## VCdCuO4 (Cmcm)
DFT (r2SCAN) results
remark: doubtful: two programs disagree under PBEsol
static permittivity: 13.3

## SrHOI (P63mc), at 6 GPa
DFT (LDA) results
static permittivity: 7.1

## CsNCO (R3m)
DFT (PBEsol) results
static permittivity: 4.6

## ZrSrO3 (Pnma)
DFT (PBEsol) results
static permittivity: 37.4
measured: static permittivity = 30 (perovskite, ceramic)

## Ga2Al2SrBaO8 (P-3), +0.5% biaxial strain in the (0001) plane
DFT (r2SCAN) results
static permittivity: 14.7

## Ga4InAs5 (I-4m2)
DFT (r2SCAN) results
remark: doubtful
static permittivity: 14.3

## NbCuO3 (C2/m), +0.8% biaxial strain in the (001) plane
DFT (r2SCAN) results
remark: doubtful
static permittivity: 18.2

## Na2CdI4 (Cmmm)
PBEsol+D3(BJ) results
static permittivity: 7.5